Simulation summary

With r2SCAN meta-GGA, we obtain for Mg2Hg2RuO6 in C2/m an average net Bader charge per Mg atom of 1.76 e, an average net Bader charge per Hg atom of 0.91 e, an average net Bader charge per Ru atom of 1.83 e and an average net Bader charge per O atom of -1.19 e.
Calculations on Sc12Ni6P in Im-3 with r2SCAN meta-GGA yield an average net Bader charge per Sc atom of 1.25 e, an average net Bader charge per Ni atom of -1.97 e and an average net Bader charge per P atom of -2.17 e.
With r²SCAN+rVV10, we obtain for RbNp2SbS8 in Cm, no. 8 an average net Bader charge per Rb atom of 0.82 e, an average net Bader charge per Np atom of 2.02 e, an average net Bader charge per Sb atom of 1.26 e and an average net Bader charge per S atom of -0.76 e.
With r2SCAN meta-GGA, we obtain for the strontium palladium telluride SrPd4Te2 in P4_2/mnm, no. 136 an average net Bader charge per Sr atom of 1.42 e, an average net Bader charge per Pd atom of -0.22 e and an average net Bader charge per Te atom of -0.27 e.
Calculations on ordered CaGa1.5Al0.5 in Cm, no. 8 with r2SCAN meta-GGA yield an average net Bader charge per Ca atom of 1.32 e, an average net Bader charge per Ga atom of -1.06 e and an average net Bader charge per Al atom of 0.53 e.
With r2SCAN meta-GGA, we obtain for the Mg-Rh-Sn compound MgRh4Sn3 in I4/mmm, no. 139 an average net Bader charge per Mg atom of 1.62 e, an average net Bader charge per Rh atom of -0.86 e and an average net Bader charge per Sn atom of 0.61 e.
With r2SCAN meta-GGA, we obtain for the silver ruthenium fluoride Ag6RuF12 in R-3, no. 148 an average net Bader charge per Ag atom of 0.95 e, an average net Bader charge per Ru atom of 2.30 e and an average net Bader charge per F atom of -0.66 e.
Calculations on CaBi3O4Br3 in I4mm, no. 107 with r²SCAN+rVV10 yield an average net Bader charge per Ca atom of 1.60 e, an average net Bader charge per Bi atom of 1.84 e, an average net Bader charge per O atom of -1.27 e and an average net Bader charge per Br atom of -0.69 e.
Calculations on the silver manganese tin selenide Ag2MnSnSe4 in Pmn2_1, no. 31 with r²SCAN+rVV10 yield an average net Bader charge per Ag atom of 0.33 e, an average net Bader charge per Mn atom of 1.13 e, an average net Bader charge per Sn atom of 1.29 e and an average net Bader charge per Se atom of -0.77 e.
With r2SCAN meta-GGA, we obtain for the manganese rhodium antimonide Mn3Rh4Sb in I4/mmm, no. 139 an average net Bader charge per Mn atom of 0.84 e, an average net Bader charge per Rh atom of -0.76 e and an average net Bader charge per Sb atom of 0.51 e.
With r²SCAN+U+rVV10, we obtain for the sodium lithium vanadium bromide Na2LiVBr6 in R3, no. 146 an average net Bader charge per Na atom of 0.87 e, an average net Bader charge per Li atom of 0.92 e, an average net Bader charge per V atom of 1.66 e and an average net Bader charge per Br atom of -0.72 e.
Calculations on SrScRh6B4 in Pmmm with r2SCAN meta-GGA yield an average net Bader charge per Sr atom of 1.32 e, an average net Bader charge per Sc atom of 1.57 e, an average net Bader charge per Rh atom of -0.45 e and an average net Bader charge per B atom of -0.05 e.